DFT results

Q: What does LDA give for Hf2ZrTiO8 [#25]?
A: The lattice constant a is 3.495 Å, the lattice constant b is 3.496 Å, the lattice constant c is 10.14 Å, the density is 8.366 g/cm³ and the mean distance to the nearest neighbour is 2.015 Å.

Q: What does WC give for MgCuZn2O4 [#156]?
A: The net moment is 0.05 μB/atom.

Q: What does PBE give for WTi2ReS8 [#187] (ε_biax = +1.6% in the (0001) plane) (remark: doubtful: the cells may be in different spin or electronic states, so their differences needn't come from the stated change)?
A: The net moment is 0.00 μB/atom.

Q: What does PBEsol give for Au4InBi [#146] (under uniaxial strain of +3% in the [0001] direction) (remark: doubtful)?
A: The energy relative to the unstrained cell is 2.126 meV/atom.

Task: estimate the LDA+SOC result for AlB2-type ThAl2 (under uniaxial strain of -1.2% in the [0001] direction).
Answer: calculated band gap 0.00 eV

Task: estimate the TPSS result for Ge3N4 [#220] (remark: doubtful: it includes the strain energy of another functional's geometry).
Answer: energy of formation 0.06 eV/atom
As measured, Ge3N4 (phase not stated) has a formation enthalpy of -65.3 kJ/mol, or -0.0967 eV/atom (298 K).

Q: What does WC give for beta-Si3N4 [P63/m] (-0.75% biaxial strain in the (10-10) plane)?
A: The hole mass (harmonic mean over directions) is 0.982 m_e.

Task: estimate the r2SCAN result for TaVC2 [P4/mmm] (on the lattice of TaNbC2).
Answer: bulk modulus 214 GPa